DFT results

Task: estimate the r2SCAN meta-GGA result for Ti at the Σ9 symmetric tilt grain boundary with [11̄0] tilt axis and (114) habit plane in fcc Cu (Γ = 1/1.08 atoms/nm²) (remark: not checked against measurements).
Answer: FS segregation energy with the solute staying at the site exposed by cleavage, substitutional site in bulk Cu as zero (negative = bound) -0.05 eV